Computed values

Compound, Space group, Functional, Bulk elastic modulus [GPa]
CsB3Se5, P21/c, r2SCAN, 28